ferroelectric orthorhombic HfO2, (Sr_{Hf} + Ta_{Hf}) complex; r2SCAN meta-GGA; complex binding energy for Sr_{Hf}^2- + Ta_{Hf}^+ ⇌ (Sr_{Hf}–Ta_{Hf})^- (> 0 is attractive) 0.52 eV; complex binding energy for Sr_{Hf}^2- + Ta_{Hf}^0 ⇌ (Sr_{Hf}–Ta_{Hf})^2- (> 0 is attractive) 0.22 eV